DFT results

Formula	Symmetry	Method	Volume [Å³/atom]
LiSbSe2	I41/amd	DFT (PBEsol)	22
GaInSSe	P63mc, hexagonal	DFT-LDA	24
NiCoSi4	R-3m, rhombohedral	PET-OMat-S (machine-learned potential)	13
ZnMg5O6	P31m, trigonal	SevenNet-l3i5 (machine-learned potential)	12